crystal, space group, system, theory, remark, result
SrCaNb₂N₂O₄, I4mm, -, LDA, doubtful: it includes the strain energy of another functional's geometry, ΔH_mix relative to SrNbNO₂ (P4mm) and CaNbNO₂ (P4mm) 2.689 meV atom⁻¹
Sc-Pd-Ni compound Sc₃Pd₂Ni, P4/mmm, "ε_[110] = -1%, uniaxial", r²SCAN, -, cell parameter a 3.209 Å; c 9.933 Å; ρ 6.596 g cm⁻³; mean NN distance 2.775 Å; shortest Sc nearest-neighbour distance 2.732 Å; maximum first-shell bond length around scandium 3.424 Å
PdNiSi4, R-3m, -, GGA-PBEsol, -, elastic stiffness constant C33 204.7 GPa; elastic stiffness constant C44 26.27 GPa; Poisson's ratio (Voigt–Reuss–Hill average) 0.431; polycrystalline P-wave velocity 5.787 km/s; shear sound speed (polycrystalline) 2.016 km/s; elastic Debye temperature θD 279.8 K
potassium lithium telluride (KLiTe), P4/nmm, -, GW (G0W0 from PBE), -, calculated Eg (direct) 3.872 eV
Ag-Hf-Zn compound AgHfZn₄, P6/mmm, using the MgHfZn₄ cell parameters, GGA-PBEsol, -, resistivity ρ at 300 K 21.5 μΩ-cm
ZnSiN2, R-3m, +1.6% uniaxial strain along [0001], GGA-PBEsol, without LO-TO splitting, highest Γ-point phonon frequency 712 1/cm
lanthanum titanium oxide (La₄Ti₃O₁₂), R3̄, +1.2% (112̄0) biaxial strain, r²SCAN, without LO-TO splitting, highest Γ-point phonon frequency 744 1/cm
tetragonal double perovskite Sr₂GaSbO₆, -, -, MACE-MPA-0 (machine-learned potential), -, atomic volume 12.7 Å^3/atom
Hf-Pt-Ni-Cu compound HfPtNiCu, Pmmm, -, mBEEF, -, E_form -0.58 eV/atom
Ga₄NP₂As, R3m, under 6 GPa pressure, LDA, -, DOS near EF (about ±0.2 eV) 0.057 states/eV per atom
Cr-Sn compound Cr₂Sn, I4/mmm, -, r²SCAN, -, E_form 0.50 eV/atom
Mg-Pt-Co compound MgPt₂Co, C2/m, -, PBEsol+SOC, -, net magnetic moment μ 0.53 μ_B/atom